Simulation summary

crystal & symmetry & case & functional & remark & result \\
\hline
AlB2-type LuB2 & P6/mmm & (11-20) surface, 11.3 Å film & rev-vdW-DF2 & doubtful & density of states within about 0.2 eV of the Fermi level 0.353 states/eV per atom \\
B3P2As & I-4m2 & neutral B vacancy (next to 4 P), 30-atom cell & r2SCAN & doubtful: the moment doesn't fit the electron count, so bands are partly filled on this k-mesh & net spin moment of the cell 1.519 μB; largest spin moment on one atom 0.141 μB \\
CrTiHfN3 & Imm2 & neutral Hf vacancy, 30-atom cell & PBEsol & - & density of states within about 0.4 eV of the Fermi level 0.301 states/eV per atom; spin polarisation near the Fermi level -6.44 %; net spin moment of the cell 10.76 μB; largest spin moment on one atom 2.501 μB \\
alpha-lithium nitride & - & neutral Li vacancy (2-fold site), biaxial ε$_∥$ = +1% on (0001), 32 atoms/cell & PBE & - & mean outward shift of the defect site's first shell of neighbours 0.056 Å; largest shift of a host atom 0.056 Å \\
Ga$_2$Al$_2$As$_3$Sb & Pmm2 & - & r2SCAN & - & density 4.607 g/cm³; mean distance to the nearest neighbour 2.482 Å; lattice constant a 4.102 Å; lattice constant b 8.213 Å; lattice constant c 5.776 Å; mean distance from Al to its 4 nearest neighbours 2.509 Å \\
diamond-cubic tin & - & (110) surface, H-terminated 7.1 Å slab & r2SCAN & - & surface energy relative to the bulk and H2 molecules 0.489 J/m² \\
Ga3As2Sb & P3m1 & (11-20) surface, 4.1 Å film & PET-OMAD-S (machine-learned potential) & - & surface energy 0.49 J/m² \\
Al$_4$In$_2$NAs$_5$ & P3m1 & neutral As vacancy (site 2 of 5), 36-atom supercell, referenced to the pure elements & PET-OMat-S (machine-learned potential) & - & defect formation energy 3.45 eV \\